First-principles data

r2SCAN-D4//ωB97X-D3(BJ) gives dissociative ionization of gaseous IrH$_3$ into IrH$_2$ + H⁺ + 2 e⁻ by electron impact (remark: not checked against measurements) a thermochemical onset at 0 K of 16.81 eV.

ωB97M-V without VV10//ωB97X-D3(BJ) gives gaseous SiI(NMe2)2 (name: bis(dimethylamido)iodosilicon) a μ of 2.92 D.

transition-state theory on r2SCAN+rVV10 gives the reaction O-H* + AlMe2(OiPr) → O-AlMe(OiPr)* + CH4 (AlMe2(OiPr) = isopropoxodimethylaluminium) at a full inhibitor layer of aniline (bound by aniline + OH* → C6H6N* + H2O; 4.5 per nm²) on amorphous Al$_2$O$_3$ with 7.2 OH/nm² (1.11 nm² periodic slab, gas held at 10 Pa) (remark: not checked against measurements; one patch of a glass that a learned potential made; the slab has a lower form; with estimated vibrations) a log10 of the site-normalised net rate (s⁻¹) at 150 °C, parallel reactions not considered of -13.3, a log10 of the site-normalised net rate (s⁻¹) at 250 °C, parallel reactions not considered of -11.7 and a log10 of the site-normalised net rate (s⁻¹) at 350 °C, parallel reactions not considered of -10.6.

ωB97M-V/SMD//B3LYP-D4 gives the aqueous Si-Si bond oxidation reaction Si(OH)$_3$-SiH$_3$ + H$_2$O$_2$ (cluster model of silicon) (stepwise oxidation mechanism, 6 additional explicit waters, etchant concentration 1 mol/L) (remark: this method missed its lab check; in ωB97M-V/SMD it lies below a neighboring minimum, so is no barrier from that side) a relative Gibbs energy of TS1 (Si-O bond forming and H transfer, 25 °C, separated reactants taken as zero) of 66.7 kJ/mol.

rev-vdW-DF2 predicts that the loss of one H atom from adsorbed CH$_3$CH$_2$OH to the Mo(110) surface, leaving CH$_2$CH$_2$OH* and H* has a C-H bond length in the transition state (breaking bond) of 1.54 angstrom, a ν‡ (magnitude of the imaginary frequency, fixed slab) of 1004 cm^-1, a net adsorbate charge at the transition state from Bader analysis of -0.48 e and a change in forward activation energy on including zero-point energy of -0.19 eV.

r2SCAN+rVV10 predicts that the etch step HBr(g) → Br (on 1 Si) + H (on 1 N) (HBr splitting its H-Br bond, starting over Si and N) on β-Si$_3$N$_4$(10$\bar{1}$0) (clean surface) (A$_{cell}$ = 1.32 nm²) (remark: the product has a lower form) has a dipole change Δμ per cell along the outward surface normal (adsorbed-product state minus starting surface) of 0.06 e Å.

HISS gives a Si dangling bond (backed by three Si, a centre of the Pb family) with added OH near the interface of SiO2 on Si(001) (model 3) (0.9 Å into the Si from interface 1) (remark: one site in one model; shallow levels aren't counted; a lower structure may be missing; includes a wider rearrangement of the stack) a charge state stable for all Fermi levels in the Si band gap of 0.00 e.

PBE0-D3(BJ)//ωB97X-D3(BJ) gives the gas-phase dissociation SiMe(OMe)2 → SiMe(OMe) + OCH3 (remark: not checked against measurements) a bond dissociation energy at 0 K of 3.29 eV.

r2SCAN+rVV10 gives one Ir atom on free-standing graphene with a single C vacancy, at 6% biaxial tension (where it lands) a Bader charge of Ir of 0.51 e, a Hirshfeld atomic spin moment, Ir of 0.32 μB, a total spin magnetic moment of 1 μB and a nearest-neighbour Ir–C distance of 1.90 angstrom.

DFT-r2SCAN gives the Sb–C complex (Sb$_{\mathrm{Si}}$–C$_{\mathrm{i}}$) in Si-I (charge +1, Cs symmetry, local vibrational mode: the 2nd highest of 3, mainly a stretch of Si-C) a fractional contribution of the defect's carbon atom to the kinetic energy of the mode of 0.76, a kinetic energy fraction of the mode localized on a Si neighbor at 1.73 Å from the defect C of 0.21, a kinetic energy fraction of the mode localized on a Si neighbor at 1.81 Å from the defect C of 0.03 and a displacement angle θ relative to ⟨100⟩ (defect C) of 26 degrees.

DFT-r2SCAN gives an O atom (neighbours Zn at 1.95 Å (which has 3 O), Zn at 1.95 Å (4 O), In at 2.17 Å (5 O), In at 2.29 Å (5 O); 3.07 Å from the defect) at an O vacancy holding one H (charge +1; as H on metal; the missing O was bonded to 4 Zn; nearest metals Zn at 1.9 Å, Zn at 2.1 Å, Zn at 2.4 Å, Zn at 2.8 Å and Zn at 2.9 Å) in In-Ga-Zn oxide (amorphous, 1:1:4 metal atomic ratio) (remark: not checked against measurements; a learned potential made the glass; without the cell's charged background, about 0.2 eV higher per unit of positive charge; with the core hole its sign may differ) an initial-state contribution to the O 1s binding energy shift from the average over O atoms in the defect-free film of 0.90 eV and a ΔE$_B$(O 1s, initial state) with respect to the same site in the defect-free cell of 0.45 eV.

DFT-PBEsol predicts that wurtzite AlN with 4.17% Mg and 4.17% Ge on the cation sublattice (zero stress, one Al$_{44}$Mg$_2$Ge$_2$N$_{48}$ special quasirandom structure (SQS)) (remark: the same calculation in r2SCAN+rVV10 missed its lab check) has an electronic dielectric constant in the basal plane of 4.60 and an ε$_{zz}$^∞ (z ∥ c) of 4.83.

r2SCAN+rVV10 predicts that an unsupported 8-cation-layer (011) slab cleaved from ferroelectric o-Hf$_{0.5}$Zr$_{0.5}$O$_2$ (Pca21) (polar axis: c, cation order: alternating Hf/Zr planes, substitution: 2 F for one O, substitutions per face: 1 per 37 Å² cell, face labels: by as-cut polarization) (remark: not checked against measurements; the film left that phase as it relaxed, and what it became depends on the search; the k-mesh can miss a band edge) has an ionization energy at the positive polar face of 7.79 eV, an IE of the P⁻ face of 7.84 eV, an electron affinity (EA) on the face with positive polarisation charge of 3.53 eV, an electron affinity of the negative polar surface of 3.58 eV and a computed bandgap energy (counting any surface states) of 4.3 eV.

r2SCAN+rVV10 gives one Mg atom on a free-standing h-BN sheet, one layer thick, with a 21.8° grain boundary built from 5-7 dislocation cores with B-B bonds (transition-state structure for through-plane migration across the sheet) an out-of-plane position relative to the sheet centre plane of 0.29 angstrom, a Bader charge of Mg of 1.64 e, a Hirshfeld atomic spin moment, Mg of 0.00 μB, a total spin magnetic moment of 0 μB, a nearest-neighbour Mg–N distance of 1.84 angstrom and a nearest-neighbour Mg–B distance of 2.00 angstrom.

DFT (LDA) gives calcium-doped wurtzite ZnS (16.7% of cation sites) (single-domain, fully relaxed Zn$_{40}$Ca$_8$S$_{48}$ supercell, one special quasi-random structure) (remark: not checked against measurements; uncertain, as one strain is very soft) a piezoelectric strain coefficient d$_{31}$ of -9.0 pm/V and a piezoelectric strain coefficient d$_{15}$ of -8.2 pm/V.

r2SCAN+rVV10 predicts that polar o-phase (Pca21) Hf$_{0.5}$Zr$_{0.5}$O$_2$ containing uncompensated O vacancies at a site concentration of 1.56% ((111) epitaxial film, -2% biaxial strain, alloy modeled by one Hf$_{16}$Zr$_{16}$O$_{63}$ SQS) has a mean Born effective charge on Hf atoms of 5.29 e, a mean Born effective charge on Zr atoms of 5.21 e and a mean Born effective charge on O atoms of -2.67 e.

r2SCAN+rVV10 gives a tetragonal PbTiO$_3$(001) thin film (space group P4mm) with vanadium (001) top and bottom electrodes shorted together (16 cation planes thick, ending in TiO2 below and PbO above, bcc V strained to fit the film, abrupt single-domain model, polarized away from the top interface) (remark: not checked against measurements; the electrode is strained by up to 7.9%; carriers spilled into the film in r2SCAN+rVV10, so barriers and fields reflect a pinned band edge, not the interface) an out-of-plane polarisation at the film centre normalised to the bulk value of 94 %.

HSE06 on r2SCAN geometries predicts that an In atom (neighbours O at 2.10, 2.13, 2.16, 2.17 and 2.37 Å; nearest metal Zn at 3.14 Å; 4.16 Å from the defect) at an O vacancy (charge +1; the missing O was bonded to 3 In and 1 Zn; nearest metals Zn at 1.8 Å, In at 2.1 Å, In at 2.2 Å, In at 2.8 Å and Zn at 3.0 Å) in In-Ga-Zn oxide (amorphous, 5:1:3 metal atomic ratio) (remark: not checked against measurements; a learned potential made the glass; it may ionize in a larger cell; this method's Ga and In couplings were 30 to 70% too small in two measured radicals; the isotropic part lacks core polarization; this form is never the stable one in HSE06) has an a$_{iso}$(¹¹⁵In) of 162 MHz, an A$_{min}$(¹¹⁵In) (hyperfine principal value of smallest magnitude) of 161 MHz, an intermediate-magnitude principal value of the ¹¹⁵In hyperfine tensor of 161 MHz and a principal value of A(¹¹⁵In) with the largest magnitude of 165 MHz.

transition-state theory on optB88-vdW//r2SCAN+rVV10 predicts that the reaction Hf(NEtMe)4 → C12H31HfN4* + H* (by C-H scission; Hf(NEtMe)4 = tetrakis(ethylmethylamido)hafnium) at a full inhibitor layer of acetic acid (bound by AcOH → C2H3O2* + ½ H2; 6.7 per nm²) on bare Cu(111) slab (1.48 nm² periodic slab, gas held at 10 Pa) (remark: not checked against measurements; a product has no bond to the surface, and might desorb; the inhibitors move aside, over an unknown barrier; with estimated vibrations) has a log10 k$_r$ (reverse reaction, k$_r$ in s⁻¹) at 250 °C of 4.5.

LAK + Landauer transport gives Ti at the symmetric Σ11 (113)[1$\bar{1}$0] tilt GB in face-centered cubic Rh (occupying Rh lattice sites, 2.78 solutes per nm²) (remark: the same calculation in r2SCAN missed its lab check on pure metals' clean boundaries; may not be converged) a solute-induced increase in specific grain boundary resistance of 0.114 fΩ m², a resistance-area product of 0.300 fΩ m², a 1 − T̄ (T̄ = mean electron transmission probability) of 41.8 % and a specific Landauer conductance (per unit area) of 1.390 ×10¹⁵ S/m².

r2SCAN+rVV10 gives polar orthorhombic Hf$_{0.5}$Zr$_{0.5}$O$_2$ (space group 29) with cation-site Al at 6.25% and compensating O vacancies on 1.56% of the O sublattice ((001) epitaxial film, -3% biaxial strain, alloy modeled by one Hf$_{15}$Zr$_{15}$Al$_2$O$_{63}$ SQS) an effective coordination number around O of 3.3 and a mean bond distance of O to its bonded neighbours of 2.095 angstrom.

harmonic transition-state theory on optB88-vdW//rev-vdW-DF2 gives scission of surface-bound Al(CH$_2$CHCH$_2$)(CH$_3$) into surface-bound Al(CH$_2$CHCH$_2$) and CH$_3$ on the Al/Rh termination of RhAl(110) (remark: the same calculation in rev-vdW-DF2 missed its lab check on barriers) a log10 k$_{fwd}$ (s⁻¹) at 200 °C of 4.8, a log10 k$_{fwd}$ (s⁻¹) at 300 °C of 6.4, a log10 k$_{fwd}$ (s⁻¹) at 400 °C of 7.5 and a 300 °C reverse rate constant per site at unit coverages, log10(k/s⁻¹) of 9.5.

DFT-r2SCAN predicts that a Fe atom occupying a Ni lattice site (Fe$_{\mathrm{Ni}}$) in NiSi (space group Pnma, No. 62) (chemical-potential range limited by precipitation of the pure elements or by vacancies forming spontaneously, without other compounds as competing phases) (remark: not checked against measurements) has a dissolution energy of Fe from bulk Fe (Ni-rich) of 0.55 eV and a dissolution energy of Fe from bulk Fe (Si-rich) of -0.40 eV.

LAK + Landauer transport gives IrAl (CsCl prototype) with Ir-for-Al substitution at the asymmetric (3 $\bar{4}$ 0)/(2 $\bar{1}$1 10) CSL boundary (Σ75, 52.2°) (lowest-energy configuration found, 5.95 antisites/nm²) (remark: the same calculation in r2SCAN missed its lab check on pure metals' clean boundaries; may not be converged) a resistance-area product of 11.6 fΩ m², a 1 − T̄ (T̄ = mean electron transmission probability) of 76.6 % and a specific Landauer conductance (per unit area) of 0.06582 ×10¹⁵ S/m².

r2SCAN+rVV10 gives one Na atom on free-standing single-layer h-BN with a tetravacancy (one N and its three neighbours) having 6 H-terminated rim atoms, one H each (remark: this method missed its lab check) a binding strength at the deepest site, measured from the isolated atom (positive if bound) of 0.19 eV, a transition-state energy for penetration relative to the free atom of 1.01 eV, a ΔE at the most stable site vs. bulk Na of 0.94 eV, an energy relative to bulk Na at the transition state for passing through of 2.15 eV, an energy of the most strongly bound site measured from the adatom state on the pristine sheet of -0.05 eV and a saddle-point energy for permeation through the sheet, relative to an adatom on the pristine sheet of 1.15 eV.

DFT (LDA) predicts that La–Gd co-doped polar o-phase HfO$_2$ (Pca2_1) with La on 6.25% and Gd on 6.25% of cation sites, compensated by vacancies on 3.12% of O sites (zero stress, single Hf$_{28}$La$_2$Gd$_2$O$_{62}$ SQS cell, homogeneous polarization switching with polar and spacer layers interchanged) (remark: the same calculation in r2SCAN+rVV10 missed its lab check; includes an atom's hop to another site; real films switch at far lower fields) has an ideal coercive field from the steepest point of the switching energy profile, forward of 11.8 MV/cm and an intrinsic coercive field for backward switching, from the steepest slope of the energy path of 6.2 MV/cm.

LDA on r2SCAN+rVV10 geometries predicts that an unsupported 6-cation-layer (011) slab cleaved from ferroelectric o-HfO$_2$ (Pca21) (polar along c, both faces bare) (remark: not checked against measurements) has a total energy of the corresponding bulk phase relative to the bulk m-phase (P21/c) of 48.6 meV per cation.

transition-state theory on optB88-vdW//r2SCAN+rVV10 gives the reaction Ru(PhEt)(Et-chd) → C16H21Ru* + H* (by C-H scission; Ru(PhEt)(Et-chd) = (1-ethyl-1,4-cyclohexadiene)(ethylbenzene)ruthenium) on bare W(110) (1.13 nm² cell, gas at 10 Pa) (remark: r2SCAN+rVV10 missed its lab check on sticking probabilities; crowded by its periodic images; the adsorbed molecule has a nearly broken bond) a log10 of the site-normalised net rate (s⁻¹) at 150 °C, parallel reactions not considered of 4.2, a log10 of the site-normalised net rate (s⁻¹) at 250 °C, parallel reactions not considered of 4.1, a log10 of the site-normalised net rate (s⁻¹) at 350 °C, parallel reactions not considered of 4.1 and a log10 of the site-normalised net rate (s⁻¹) at 450 °C, parallel reactions not considered of 4.0.

ωB97M-V/SMD//B3LYP-D4 with 12 explicit outer waters plus a DLPNO-CCSD(T) correction found without them gives [TiF$_5$(OH)]2- + HF = [TiF$_6$]2- + H$_2$O (aqueous) (remark: not checked against measurements, and ωB97M-V/SMD's mean absolute error on binding constants is 1.8 log units) a logarithmic equilibrium constant log K at 25 °C of 5.9.

r2SCAN+rVV10//rev-vdW-DF2 predicts that SiF overlayer on Ir(211) (slab cell with a surface area of 1.09 nm²) (remark: at best metastable in rev-vdW-DF2) has a mean formation energy per adsorbate at 11.9 per nm², referenced to HF(g), SiH$_4$(g) and H$_2$(g) of -3.09 eV.

harmonic transition-state theory on optB88-vdW//rev-vdW-DF2 predicts that dissociation of adsorbed C$_2$H$_4$ into 2 adsorbed CH$_2$ on the Co/Si-terminated CoSi(100) surface (remark: the same calculation in rev-vdW-DF2 missed its lab check on barriers) has a log10 k$_{fwd}$ (s⁻¹) at 200 °C of 1.2, a log10 k$_{fwd}$ (s⁻¹) at 300 °C of 3.1, a log10 k$_{fwd}$ (s⁻¹) at 400 °C of 4.5, a 300 °C reverse rate constant per site at unit coverages, log10(k/s⁻¹) of 8.3 and a log10 of the probability of reaction per surface impingement from the gas at 300 °C of -2.5.

ωB97M-V/SMD//B3LYP-D4 with no outer waters gives the aqueous conversion of [Ni(C6H5O3)(H2O)4]⁺ (octahedral, triplet, ligand bound by 1 carbonyl O and 1 phenolic O) to [Ni(C6H5O3)(H2O)5]⁺ (octahedral, triplet, ligand bound by 1 carbonyl O) (balanced by liquid water; ligand, in any protonation state: maltolate) (remark: not checked against measurements) a change in standard Gibbs free energy at 25 °C of 35.2 kJ/mol.